First-principles data

crystal, space group, theory, theoretical smallest vertical gap minus fundamental gap at the optimally tuned hybrid level [eV]
Rb2HgCd2Te4, "Ibam, No. 72", "an optimally tuned hybrid (PBE-based, with a spin-orbit correction)", 0.00